Calculated properties

Q: What does TPSS give for C54 TiSi2 [Fddd] (+2.25% uniaxial strain along [010])?
A: The DOS within ~0.2 eV of EF is 0.365 states/eV per atom.

Task: estimate the PBEsol result for NbTiBa2O6 [P4/mmm].
Answer: DOS within ~0.2 eV of EF 0.201 states/eV per atom

Task: estimate the PBEsol result for NiCoZr2Si4 [Pm] (+1.5% (001) biaxial strain, out-of-plane dimension fixed).
Answer: DOS within ~0.2 eV of EF 0.357 states/eV per atom, ΔE vs. the undeformed cell 6.301 meV atom⁻¹ and average of the two in-plane principal stresses (tension taken as positive) 4.530 GPa

Task: estimate the WC result for a 2D sheet of MoReSe4.
Answer: DOS within ~0.2 eV of EF 0.423 states/eV per atom